At the PET-MAD-S 1.6 (machine-learned potential) level, Ba<sub>2</sub>ZrTiO<sub>6</sub> [Fm-3m] (at 10 GPa) shows a volume of 13.0 Å³/atom. According to PBEsol, Fe<sub>2</sub>PtPd [P4/mmm] (-2% biaxial strain in the (100) plane) has a lattice constant c of 3.620 Å, a density of 13.14 g/cm³, a mean distance to the nearest neighbour of 2.594 Å, a shortest distance from Pt to its first shell of neighbours of 2.594 Å, a longest distance from Pt to its first shell of neighbours of 2.686 Å and a strain normal to the (100) plane of 2.284 %. At the LDA level, FePdNi [Imm2] (-3% uniaxial strain along [010], other dimensions held) shows a net moment of 1.21 μB/atom. At the PBEsol level, K<sub>2</sub>PdC<sub>2</sub> [P-3m1] (remark: doubtful) shows a hole mass (harmonic mean over directions) of 0.744 m_e. At the optB88-vdW level, Cd<sub>3</sub>Hg<sub>3</sub>SSe<sub>5</sub> [P3m1] shows an energy of formation of -0.39 eV/atom. At the PBE level, PtCu<sub>3</sub>Sn<sub>4</sub> [P2/m] (-2% biaxial strain in the (010) plane) shows a volume of 19.4 Å³/atom. At the rigid-ion Morse (force field) level, SrSc<sub>2</sub>TiO<sub>6</sub> [R32] (remark: without LO-TO splitting) shows a top optical phonon of 839 cm-1. According to PET-MAD-S 1.6 (machine-learned potential), Ga3AlN4 [P3m1] (+3% biaxial strain in the (0001) plane) has an energy relative to the unstrained cell of 25.76 meV/atom and a mean in-plane stress, positive in tension of 11.80 GPa. At the SCAN level, D03 Fe<sub>3</sub>Ga [Fm-3m] shows a net moment of 1.90 μB/atom. At the LDA level, InAlGa2O6 [Cm] (+1.2% uniaxial strain along [100]) shows a calculated smallest direct gap of 2.076 eV. At the HSE06@PBE level, MgY2O4 [I4/mmm] (at 4 GPa) shows a calculated band gap of 4.81 eV. At the PBE level, Y<sub>3</sub>AlN<sub>4</sub> [R-3m] shows a calculated smallest direct gap of 1.216 eV.